Calculated properties

Crystal & Space group & Method & Remark & Result \\
\hline
monoclinic Ba$_{5}$InSe$_{6}$ & C2/m & DFT-HSE06 & - & calculated E$_{g}$^dir 0.64 eV \\
orthorhombic TlSm$_{2}$F$_{7}$ & Cmmm & DFT-HSE06 & 4f levels left out & calculated E$_{g}$^dir 6.90 eV \\
monoclinic Ca$_{2}$MgNpO$_{6}$ & P2$_{1}$/c & DFT-HSE06 & - & calculated E$_{g}$^dir 4.09 eV \\
SrLaON & R3m & DFT-r2SCAN & - & calculated E$_{g}$^dir 1.96 eV \\
triclinic ScI$_{4}$ & P-1 & r²SCAN+rVV10 & - & calculated E$_{g}$^dir 1.71 eV; calculated band gap with SOC 1.61 eV \\
monoclinic Tl$_{2}$CdUBr$_{8}$ & P2/m & DFT-HSE06 & - & calculated E$_{g}$^dir 2.80 eV \\
trigonal K$_{3}$CaNp$_{2}$O$_{9}$ & P-3m1 & DFT-HSE06 & - & calculated E$_{g}$^dir 2.39 eV \\
trigonal Ra$_{3}$In$_{2}$UO$_{9}$ & P-3m1 & DFT-HSE06 & - & calculated E$_{g}$^dir 3.17 eV; calculated band gap with SOC 2.95 eV; calculated E$_{g}$^dir (with SOC) 2.99 eV \\
monoclinic Zr$_{2}$NiPdSn$_{2}$ & Pm & DFT-r2SCAN & - & calculated E$_{g}$^dir 0.46 eV; calculated band gap with SOC 0.36 eV \\
monoclinic C$_{8}$H$_{5}$F$_{2}$N$_{3}$S & P2$_{1}$/c & r²SCAN+rVV10 & - & calculated E$_{g}$^dir 2.84 eV \\
monoclinic C$_{14}$H$_{17}$FN$_{2}$O$_{2}$S & P2$_{1}$ & DFT-HSE06 & - & calculated E$_{g}$^dir 4.32 eV; calculated band gap with SOC 4.25 eV \\
monoclinic Ca$_{4}$NBr$_{5}$ & C2/m & DFT-HSE06 & - & calculated E$_{g}$^dir 3.82 eV; calculated band gap with SOC 3.78 eV \\